First-principles data

At the r2SCAN level, orthorhombic BaInSb (Pnma) shows a ΔH_f of -0.92 eV atom⁻¹.
At the vdW-DF2 level, trigonal VReMoO8 (P3m1) shows a ΔH_f of -2.26 eV atom⁻¹.
According to PBEsol, orthorhombic Ni6Cu5Al (Immm) has a ΔH_f of -0.11 eV atom⁻¹.
According to PBEsol, triclinic potassium hydrogen selenite (P-1) has a ΔH_f of -1.27 eV atom⁻¹. Experimentally, KHSeO3 (phase not stated) has a formation enthalpy of -773.49 kJ/mol (polycrystal, 298.15 K, solution calorimetry).
According to PBEsol, monoclinic MgLa2ZrO6 (P21/c) has a ΔH_f of -3.38 eV atom⁻¹.
According to SevenNet-l3i5 (machine-learned potential), a two-dimensional crystal of monoclinic Sb4SSeTe4 (Cm) (1L nanosheet) (remark: doubtful: it includes the strain energy of another functional's geometry) has a ΔH_f of -0.14 eV atom⁻¹.
At the SevenNet-l3i5 (machine-learned potential) level, orthorhombic Pd4Ag2Hg (Immm) shows a ΔH_f of -0.10 eV atom⁻¹.
At the BLYP level, triclinic LaCoN3 (P-1) (remark: doubtful: it includes the strain energy of another functional's geometry) shows a ΔH_f of -0.66 eV atom⁻¹.
According to SevenNet-l3i5+D3(BJ) (machine-learned potential), a two-dimensional crystal of rhombohedral Cu2SnCl6 (R3) (1L nanosheet) has a ΔH_f of -0.74 eV atom⁻¹.
According to OFR2, monoclinic K2SrCd2O4 (C2/m) (remark: doubtful: it includes the strain energy of another functional's geometry) has a ΔH_f of -1.56 eV atom⁻¹.
At the HSE06 level, tetragonal Hf5Te4 (I4/m) (remark: doubtful: it includes the strain energy of another functional's geometry) shows a ΔH_f of -0.74 eV atom⁻¹.
According to HSE06, monoclinic FeSeO (P21/c) (remark: doubtful: it includes the strain energy of another functional's geometry) has a ΔH_f of -0.37 eV atom⁻¹.
At the mBEEF level, monoclinic ordered Y2Si2.5Ge0.5 (C2/m) (remark: doubtful: it includes the strain energy of another functional's geometry) shows a ΔH_f of -0.66 eV atom⁻¹.
At the PET-OMAD-S (machine-learned potential) level, TiTaNb (I4mm) shows a ΔH_f of 0.05 eV atom⁻¹.
At the PET-OMAD-S (machine-learned potential) level, monoclinic In3Ga2AlN3As3 (Cm) shows a ΔH_f of -0.14 eV atom⁻¹.
At the optB88-vdW level, Pt5In (Cmmm) (remark: doubtful: it includes the strain energy of another functional's geometry) shows a ΔH_f of -0.20 eV atom⁻¹.
According to r2SCAN+rVV10, hexagonal Ti6Al3C2N (P6322) (remark: doubtful: it includes the strain energy of another functional's geometry) has a ΔH_f of -1.00 eV atom⁻¹.
According to TPSS, trigonal BaRu2O6 (P-31m) (remark: doubtful: it includes the strain energy of another functional's geometry) has a ΔH_f of -1.44 eV atom⁻¹.
According to r2SCAN+rVV10, TaNbW2Co6Ni6 (Imm2) (remark: doubtful: it includes the strain energy of another functional's geometry) has a ΔH_f of -0.08 eV atom⁻¹.
According to PET-OMAD-S (machine-learned potential), tetragonal Ru4RhPt3 (P4mm) has a ΔH_f of 0.04 eV atom⁻¹.
At the MACE-MPA-0 (machine-learned potential) level, tetragonal ZrCuSi2 (P4/nmm) shows a ΔH_f of -0.55 eV atom⁻¹.
At the MS-PBEl level, perovskite calcium ruthenium trioxide (remark: doubtful: it includes the strain energy of another functional's geometry) shows a ΔH_f of -1.72 eV atom⁻¹.
According to AM05, hexagonal TiPtIn (P-62m) (remark: doubtful: it includes the strain energy of another functional's geometry) has a ΔH_f of -0.59 eV atom⁻¹.
At the r2SCAN+D3(BJ) level, a two-dimensional crystal of monoclinic Ca2CdI6 (C2/m) (1L nanosheet) shows a ΔH_f of -1.66 eV atom⁻¹.